Calculated properties

methylated amorphous SiO2 (a model of SiOCH), with 2.8 Si-CH3 and 1.4 OH per nm², reaction [C8H18O3P]* + Ru(tmm)(CO)3 → [C8H18O3P]Ru(tmm)(CO)2* + CO (Ru(tmm)(CO)3 = tricarbonyl(trimethylenemethane)ruthenium) at a full inhibitor layer of octylphosphonic acid (bound by OctPO3H2 + OH* → PC8H18O3* + H2O; 0.7 per nm²), 1.45 nm² cell, gas at 10 Pa by transition-state theory on ωB97M-V//r2SCAN+rVV10 (remark: not checked against measurements; one patch of a glass that a learned potential made; the separated products may be too high; the slab may have a lower form; with estimated vibrations) => Arrhenius activation energy for desorption of the gaseous product at 250 °C 0.20 eV, log10 of the rate coefficient for desorption of the gaseous product in s⁻¹ at 250 °C 12.1